| compound | theory | result |
|---|---|---|
| CH3CH2C adsorbed on Al/Sc-terminated Al3Sc(111) | rev-vdW-DF2 | shortest C-Al distance (adsorbate C, surface Al) 1.97 Å; shortest C-Sc distance (adsorbate C, surface Sc) 2.19 Å; shortest H-Sc distance (adsorbate H, surface Sc) 2.14 Å; d_max(C-C) within the adsorbate 1.53 Å; max. C-H bond length (adsorbate) 1.16 Å |
| CH2NH2 adsorbed on θ-CuAl2(001) with Al termination | rev-vdW-DF2 | shortest C-Al distance (adsorbate C, surface Al) 2.06 Å; shortest N-Al distance (adsorbate N, surface Al) 2.04 Å; C–H bond distance in the adsorbate 1.10 Å; C–N bond distance in the adsorbate 1.52 Å; N–H bond distance in the adsorbate 1.03 Å |
| CCHCHCC on the Al-terminated (100) surface of RuAl | rev-vdW-DF2 | shortest C-Al distance (adsorbate C, surface Al) 1.94 Å; shortest C-Ru distance (adsorbate C, surface Ru) 2.36 Å; d_max(C-C) within the adsorbate 1.48 Å; C–H bond distance in the adsorbate 1.10 Å |
| COH on the Al-terminated (110) surface of Al3Ti | rev-vdW-DF2 | shortest C-Al distance (adsorbate C, surface Al) 2.04 Å; shortest C-Ti distance (adsorbate C, surface Ti) 2.06 Å; C–O bond distance in the adsorbate 1.38 Å; O–H bond distance in the adsorbate 0.99 Å |